DFT results

Task: estimate the MS2 result for AsBa3La3P2Se3 (Cm, No. 8) (remark: doubtful: it includes the strain energy of another functional's geometry).
Answer: enthalpy of mixing ΔH_mix from the R3m end members BaLaPSe and BaLaAsSe 0.642 meV/atom